{"formula": "a free-standing (100) film of 6 cation layers cut from α-PbO2-type (Pbcn) GeO2", "case": "indexed on a 4.3 × 5.3 × 4.8 Å cell, with 1 HF taken up on each face per 25 Å² cell", "xc": "r²SCAN+rVV10", "remark": "not checked against measurements", "surface energy (mean of both faces, relative to the crystal and free HF at 0 K) [J/m²]": 0.6, "energy relative to the bulk rutile (P42/mnm) phase and free HF at 0 K [meV per cation]": 258.7, "energy of the crystal that it was cut from relative to the bulk rutile (P42/mnm) phase [meV per cation]": 99.7, "energy change from the bare film (per HF taken up, negative if favorable) [eV]": -2.381}
{"formula": "tetragonal TiTaN₂", "sg": "I4₁/amd", "case": "vacancy-assisted Fe migration, alloy with ordered site occupancy, diffusing atom at a N lattice site, forming a pair with a missing N atom", "xc": "r²SCAN", "remark": "not checked against measurements; activation energies built on it missed their lab check", "migration barrier (along [010]) [eV]": 2.34, "upper bound on the migration barrier (in all three dimensions) [eV]": 2.40, "top of the highest hop in which the guest moves (above the lowest guest-vacancy pair) [eV]": 1.08}